Computed values

B3PW91 predicts that GeSi<sub>7</sub> in Pm, monoclinic (-2.4% [001] uniaxial strain) has a calculated lowest direct bandgap of 1.160 eV.

GLLB-SC predicts that Zr<sub>3</sub>TiO<sub>8</sub> in C222, orthorhombic (ε<sub>biax</sub> = -2.25% in the (100) plane, all other strains zero) has a calculated lowest direct bandgap of 5.606 eV.